First-principles data

According to r²SCAN+rVV10 with HSE06 band edges, a tetragonal TiAl3 (112) contact on cubic HfO2 (110) (remark: this method failed a lab check: a barrier's change between two metals on one substrate) has a barrier height ΦBn of 1.06 eV and a barrier height ΦBp of 4.37 eV.